First-principles data

We ran r2SCAN+SOC on Sc substituting for Nb in A15 Nb3Te (substitution level 1/24) and found that its substitution energy E_sub is -0.2 eV.